Compound, System, Theory, Remark, Transition level above valence band of GaAs (0/-2) [eV]
As dangling bond (backed by two Ga and one As) with added OH near the interface of Al2O3 on As-terminated GaAs(001), "1.2 Å into the GaAs from interface 2, the lower As-terminated (001) face of GaAs against Al2O3", HSE06, one site in one model; a lower structure may be missing; the passivant also bonds to other atoms; the passivant doesn't stay bonded at the defect; the defect moves or rebonds away from this site; its depth differs with its charge; this method missed its lab check, 0.08